We ran HSE06 on r2SCAN geometries on an In atom (with a share of the trapped electrons; neighbours O at 2.07 and 2.21 Å; nearest metal Ga at 2.78 Å; 3.59 Å from the defect) at interstitial H (charge -1; as a hydroxyl; nearest metals In at 2.6 Å, Ga at 2.6 Å, Ga at 3.1 Å, In at 3.3 Å and Ga at 3.4 Å) in a-InGaZnO4 (low density, 5.53 g/cc) (remark: such values missed their lab check, which had only other elements; a learned potential made the glass; metals trap two of the electrons, and in HSE06 such forms are almost never as stable as charge +1) and found that its ¹¹⁵In quadrupolar coupling constant C_Q is -598 MHz and its quadrupolar asymmetry parameter ηQ is 0.82.
We ran r2SCAN on an In atom (with a share of the trapped electrons; neighbours O at 2.10, 2.14 and 2.26 Å; nearest metal Zn at 2.76 Å; 4.51 Å from the defect) at an O vacancy holding one H (charge -1; as H on metal; the missing O was bonded to 2 Ga and 1 Zn; nearest metals Ga at 1.7 Å, Ga at 1.9 Å, Zn at 2.4 Å, Ga at 2.6 Å and Ga at 3.7 Å) in amorphous In-Ga-Zn oxide (In:Ga:Zn = 2:1:1) (remark: such values missed their lab check, which had only other elements; a learned potential made the glass; the structure isn't a minimum in HSE06; metals trap two of the electrons, and in HSE06 such forms are almost never as stable as charge +1) and found that its ¹¹⁵In quadrupolar coupling constant C_Q is -323 MHz and its quadrupolar asymmetry parameter ηQ is 0.57.
We ran r2SCAN on an In atom (bonded to 5 O; 3.68 Å from the defect) at an O vacancy holding one H (charge -1; as H on metal; the missing O was bonded to 3 In and 1 Ga; nearest metals In at 2.2 Å, In at 2.2 Å, Ga at 2.6 Å, In at 2.9 Å and In at 3.0 Å) in amorphous multicomponent oxide with In, Ga and Zn cations in a mole ratio of 4:1:1 (remark: such values missed their lab check, which had only other elements; a learned potential made the glass; metals trap two of the electrons, and in HSE06 such forms are almost never as stable as charge +1; includes a lasting rearrangement of the glass) and found that its ¹¹⁵In quadrupolar coupling constant C_Q is 285 MHz and its quadrupolar asymmetry parameter ηQ is 0.78.
We ran LAK on r2SCAN geometries on an In atom (bonded to 6 O; 2.91 Å from the defect) at interstitial H (charge +1; as a hydroxyl; nearest metals Zn at 2.2 Å, In at 2.6 Å, In at 2.7 Å, In at 2.8 Å and In at 2.9 Å) in amorphous In-Ga-Zn oxide (In:Ga:Zn = 10:1:1) (remark: such values missed their lab check, which had only other elements; a learned potential made the glass) and found that its ¹¹⁵In quadrupolar coupling constant C_Q is 187 MHz.